Computed values

We ran rVV10 on a two-dimensional (2D) nanosheet of HfOSe (remark: doubtful) and found that its valence band maximum below the vacuum level is 3.92 eV.

We ran GFN1-xTB (tight binding) on WMo3S8 [Imm2] (+1.5% biaxial strain in the (010) plane) and found that its CBM effective mass is 0.77 m_0.

We ran PET-OMAD-S (machine-learned potential) on tetragonal AgBiOTe [P4/nmm, no. 129] and found that its atomic volume is 20.6 Å3/atom.

When trigonal CN3V4 [P3m1, no. 156] (at 3 GPa) is calculated with optB88-vdW, the electronic density of states near the Fermi level (within about 0.2 eV) is 0.727 states/eV per atom.

We ran MACE-MPA-0 (machine-learned potential) on orthorhombic AlIn2N4Y [Pmm2, no. 25] (remark: without LO-TO splitting) and found that its highest Γ-point phonon frequency is 574 1/cm.

When tetragonal AlCaLaO4 [I4mm, no. 107] is calculated with SevenNet-l3i5 (machine-learned potential), the isotropic shear modulus μ (Hill approximation) is 74.08 GPa, the E_VRH is 191.6 GPa, the second-order elastic constant C11 is 239.7 GPa, the second-order elastic constant C12 is 95.53 GPa, the second-order elastic constant C13 is 128.2 GPa and the second-order elastic constant C33 is 206.0 GPa.

When PbCaO2 [Pmma] is calculated with DFT (r2SCAN) (remark: doubtful: it includes the strain energy of another functional's geometry), the formation energy from the elements is -2.12 eV per atom.

When cubic N4Ti3Zr [Pm-3m, no. 221] is calculated with vdW-DF-C09, the atomic volume is 10.1 Å3/atom.

When a two-dimensional (2D) nanosheet of AsClTa is calculated with DFT (PBE), the electronic density of states near the Fermi level (within about 0.2 eV) is 0.532 states/eV per atom.

When monoclinic IrNiRu2 [P2/m, no. 10] is calculated with DFT (PBEsol), the min. Ni–1NN distance is 2.619 Å and the maximum first-shell bond length around nickel is 2.654 Å.

When Cu2InGaO4 [P-3m1] (-2% uniaxial strain along [0001]) is calculated with DFT (PBEsol), the computed band gap is 0.57 eV.

When hexagonal FeLaNi4 [P-6m2, no. 187] is calculated with DFT (r2SCAN), the net spin moment is 0.68 μB/atom.

We ran DFT (PBEsol) on monoclinic AsGa6Sb5 [Cm, no. 8] (-1% biaxial strain in the (001) plane) and found that its atomic volume is 27.1 Å3/atom.

We ran DFT (PBEsol) on trigonal C2PtRb2 [P-3m1, no. 164] (on the lattice of K2PtC2) and found that its CBM effective mass is 0.29 m_0.

In the lab, unstrained SSr (Fm-3m) shows a zone-centre TO phonon of 185 cm⁻¹. We ran PET-MAD-S 1.6 (machine-learned potential) on rock-salt SSr (+3% uniaxial strain along [001], other dimensions held) (remark: without LO-TO splitting) and found that its highest Γ-point phonon frequency is 191 1/cm.

When monoclinic S5Se3W4 [Pm, no. 6] (Pm order with 45% unlike pairs) is calculated with PBE+D3(BJ), the unit-cell parameter a is 5.538 Å, the lattice constant b is 3.201 Å, the lattice parameter c is 12.44 Å, the crystal density is 8.526 g/cm³, the mean nearest-neighbour (NN) spacing is 2.438 Å and the β angle of the conventional unit cell is 90.45 degrees.